Calculated properties

Crystal, Space group, Functional, Energy relative to the composition-weighted average of TaPt2Ni and VPt2Ni in their I-4m2 forms [meV per atom]
TaVPt4Ni2, C222, MACE-MPA-0 (machine-learned potential), 20.27